{"compound": "K3NaNb4O12", "space_group": "Im-3m", "method": "DFT (r2SCAN)", "remark": "doubtful: the cell and its end members may not have kept one structure", "energy of mixing from KNbO3 and NaNbO3 in the Pm-3m structure [meV/atom]": 1.133}